Calculated properties

According to HSE06 hybrid DFT, P on Si's site with added H near the interface of HfO2/SiO2 on Si0.75Ge0.25(001) strained to Si (Si$_{0.75}$Ge$_{0.25}$ side, 3.1 Å from interface 1, i.e. the upper (001) face of Si$_{0.75}$Ge$_{0.25}$ meeting SiO$_2$) (remark: one site in one model; shallow levels aren't counted; the passivant doesn't stay bonded at the defect) has a stable charge across the gap of Si0.75Ge0.25 of 0.00 e.

According to HISS, a Ge dangling bond (backed by two Si and one Ge) with added H near the interface of SiO2 on relaxed Si0.75Ge0.25(001) (1.4 Å into the Si0.75Ge0.25 from interface 1) (remark: one site in one model; shallow levels aren't counted; a lower structure may be missing) has a stable charge across the gap of Si0.75Ge0.25 of 0.00 e.